When a S self-interstitial (S_i) in MgS (R3m) is calculated with HSE06 hybrid DFT, the transition level above valence band (+2/+1) is 0.70 eV, the transition level below conduction band (+2/+1) is 3.83 eV, the transition level above valence band (+1/0) is 0.79 eV, the transition level below conduction band (+1/0) is 3.74 eV, the transition level above valence band (0/-2) is 3.26 eV and the transition level below conduction band (0/-2) is 1.27 eV.
We ran r2SCAN+rVV10 with HSE06 band edges on an In-on-Cd substitution (InCd) in CdHoCsTe3 (Cmcm) (at the chemical potential limit most favorable to the defect) and found that its formation energy with Fermi level at valence band top (charge +1) is -0.73 eV and its formation energy with Fermi level at valence band top (charge -1) is 2.57 eV.